Calculated properties

According to r²SCAN, Tb(SO4)F·H2O (#14) has an oxygen 2p occupation number per atom of 4.9, a barycentre of the filled part of the O 2p band referenced to the valence band edge Ev of -2.77 eV, a fluorine 2p occupation number per atom of 5.6 and a barycentre of the filled part of the F 2p band referenced to the valence band edge Ev of -2.18 eV.